Simulation summary

1. zinc-blende InP, vacant In lattice site, q = -3: HSE (remark: from a small supercell, whose images affect the defect strongly; a lower structure may have been missed; this charge state may not be the stable one) distance from the vacancy site to its 4 nearest P neighbors 2.29 Å